Crystal & Space group & Theory & Remark & Highest Γ-point phonon frequency [cm⁻¹] \\
\hline
C5H9NSe3S & P1 & MACE-MPA-0+D3(BJ) (machine-learned potential) & without LO-TO splitting & 3054 \\